Within r²SCAN, Ag_i diffusion in TiB2 (No. 191) is found to have a Bader charge of Ag (in the lowest state) of -0.87 e, a magnetic moment of Ag (in the lowest state) of 0.0 μB, a relaxation volume (in the lowest state) of 25.5 Å³, a shortest Ag-B distance (in the lowest state) of 2.00 Å and a shortest Ag-Ti distance (in the lowest state) of 2.49 Å.
Within LAK on r²SCAN geometries, an In atom (neighbours O at 2.08, 2.09, 2.15, 2.20 and 2.32 Å; nearest metal Zn at 2.99 Å; 4.6 Å from the defect) at an O vacancy (charge +1; the missing O was bonded to 2 In and 2 Zn; nearest metals In at 1.8 Å, Zn at 1.8 Å, Zn at 2.4 Å, In at 2.4 Å and Zn at 3.7 Å) in amorphous oxide with a metal composition of In:Ga:Zn = 2:1:3 (remark: not checked against measurements; a learned potential made the glass; it may ionize in a larger cell; the isotropic part lacks core polarization; this form is never the stable one in HSE06) is found to have an isotropic ¹¹⁵In hyperfine coupling of 130 MHz, a principal ¹¹⁵In hyperfine value (smallest in size) of 127 MHz, a principal ¹¹⁵In hyperfine value (middle in size) of 128 MHz and a principal ¹¹⁵In hyperfine value (largest in size) of 135 MHz.